Simulation summary

Within DFT-PBEsol, the Cd(Sc) defect in scandium aluminate perovskite (1/8 substitution) is found to have a substitution energy of 8.14 eV.

A two-dimensional crystal of NaTaOCl4 (#12) (layer number N = 1) was studied in r2SCAN+rVV10, where its conduction band minimum below the vacuum level equals 4.93 eV.

BaSr2SnO (P4/mmm) was studied in DFT (r2SCAN) (remark: doubtful: two programs disagree under PBEsol), where its lattice parameter c equals 5.361 Å and its average distance d_avg from Ba to the 2 nearest atoms equals 2.681 Å.

Within DFT (r2SCAN), the Na(Ir) defect in Cu3Au-type NbIr3 (1/24 substitution) is found to have a density of states within about 0.4 eV of the Fermi energy of 0.445 states/eV per atom.